DFT results

Q: What does rSCAN give for Nb2VB6 in R-3m (remark: doubtful: it includes the strain energy of another functional's geometry)?
A: The energy of mixing from VB2 and NbB2 in the P6/mmm structure is 30.01 meV/atom.